r²SCAN gives Ba2IP in R-3m (temperature: 300, carriers: electrons, doping: 19) a longitudinal modulus, as AMSET was given it of 48 GPa.

r²SCAN predicts that beta-sodium gallate (temperature: 300, carriers: electrons, doping: 19) has a longitudinal modulus, as AMSET was given it of 128 GPa.